Compound; Symmetry; System; Method; N(E) within ~0.4 eV of EF [states/eV per atom]
monoclinic PdTeSe; P21/m; neutral missing selenium atom, supercell of 48 atoms; optB88-vdW; 0.435
orthorhombic La-Ir-Au-Al compound La2IrAu3Al4; C222; silver substitutional on gold (4-fold site), on 1 of 9 sublattice sites; SOGGA; 0.582
tetragonal Mg-Y-Pt compound Mg4YPt5; P4/mmm; -; rVV10; 0.316
monoclinic cobalt nickel boride CoNiB2; Pm; -; mBEEF; 0.436